Simulation summary

MS1 predicts that UIrGe₂ in Immm, no. 71 has a DOS near E_F (about ±0.4 eV) of 0.889 states/eV per atom, a spin polarisation in the vicinity of the Fermi level of 57.20 % and a largest local magnetic moment (spin contribution) of 2.259 μB.
r²SCAN predicts that TcCuF6 in R-3 (-0.75% biaxial strain in the (0001) plane) (remark: doubtful: the average over energy may be far from the value at the Fermi level itself, and can even change the other way) has a DOS near E_F (about ±0.2 eV) of 1.478 states/eV per atom.
PBEsol gives NbAu₄ in R-3m, no. 166 an atomic volume of 17.1 Å^3/atom.
PBEsol predicts that Fe14CoCd in Cmmm has an atomic volume of 11.4 Å^3/atom.
WC gives Nb₂MoO₈ in Cmm2, no. 35 (-1.2% uniaxial strain along [010]) an atomic volume of 13.9 Å^3/atom.
PBEsol gives Pb3Zn3Se5Te in P3m1 (remark: doubtful) a mean electronic dielectric constant ε_∞ of 9.249 and a polarization-averaged long-wavelength refractive index of 3.041.
r2SCAN+rVV10 gives GePtS₃Se in Pm, no. 6 a m_e* of 0.59 m_0.
HISS gives Ca8Rh in Fm-3m an atomic volume of 40.5 Å^3/atom.
SevenNet-0 (machine-learned potential) gives LaCu₂Ga in P6₃/mmc, no. 194 (remark: doubtful: it relaxed to a cell whose proportions differ from the given one's by over 8%; without LO-TO splitting) a highest phonon wavenumber at q = 0 (without LO–TO splitting) of 177 1/cm.
HSE06 gives CsRbPtH₄ in I-4m2, no. 119 an atomic volume of 23.2 Å^3/atom.
PET-OMat-S (machine-learned potential) predicts that Mn4FePtNi4 in P4mm (-0.8% biaxial strain in the (001) plane) (remark: doubtful: it relaxed to a cell whose proportions differ from the given one's by over 8%) has an atomic volume of 12.7 Å^3/atom.
PBEsol predicts that Ba2FeTaO6 in P4/mmm (remark: not the ground state) has an atomic volume of 13.1 Å^3/atom.